According to RPBE+D3, Na$_2$AgSn (P6$_3$/mmc, #194) has an electronic density of states near the Fermi level (within about 0.2 eV) of 0.557 states/eV per atom.
According to DFT (LDA), Nb$_2$CN (Imm2, #44) (+3% (010) biaxial strain, out-of-plane dimension fixed) has an electronic density of states near the Fermi level (within about 0.2 eV) of 0.562 states/eV per atom and a mean Fermi speed of 3.207 10⁵ m/s.
At the DFT-PBEsol level, rock-salt ScN (ε$_{biax}$ = -3% in the (001) plane) shows an electronic density of states near the Fermi level (within about 0.2 eV) of 0.037 states/eV per atom, an elastic strain energy of 34.43 meV atom⁻¹ and a mean in-plane normal stress in the tension-positive convention of -17.44 GPa.
At the DFT-PBEsol level, Ir$_2$RhAl$_3$ (P4/mmm, #123) (remark: doubtful) shows an electronic density of states near the Fermi level (within about 0.2 eV) of 0.242 states/eV per atom.
At the DFT (LDA) level, CaCu5-type YCo$_5$ (ε$_{biax}$ = -0.5% in the (0001) plane) shows an electronic density of states near the Fermi level (within about 0.2 eV) of 1.748 states/eV per atom, a degree of spin polarisation around E$_F$ of -63.30 % and a highest spin moment of any atom of 1.399 μB. Measurements on unstrained YCo5 (CaCu5 type, P6/mmm) find an ordered moment of 1.72 μB (for Co, 3g site, neutron diffraction).
According to DFT (LDA), Ag$_5$NiSn$_2$ (Pm, #6) has an electronic density of states near the Fermi level (within about 0.2 eV) of 0.375 states/eV per atom.
According to DFT-PBE, PbCd$_4$Se$_5$ (I4/mmm, #139) (at 3 gigapascals) (remark: doubtful) has an electronic density of states near the Fermi level (within about 0.2 eV) of 0.118 states/eV per atom.
At the DFT-r2SCAN level, AlCu (P$\bar{6}$m2, #187) shows an electronic density of states near the Fermi level (within about 0.2 eV) of 0.216 states/eV per atom and a mean Fermi speed of 8.755 10⁵ m/s.